DFT results

A complex of hydrogen at an interstitial site and tungsten replacing hafnium in monoclinic hafnium oxide (space group P2₁/c, monoclinic) was studied in HSE (remark: some electrons of W_Hf–H_i(-2) may be the host's own), where its binding energy (positive if they attract) (W_Hf(-1) + H_i(-1) → W_Hf–H_i(-2)) equals -0.02 eV.